Computed values

crystal, system, functional, "bond length Li-Au (at the defect, 64-site cell, one k-point) [Å]"
diamond cubic Si, "Li interstitial complexed with a substitutional Au impurity (Li_i–Au_Si), charge state -2, C_3v symmetry", PBEsol at r2SCAN's lattice, 2.418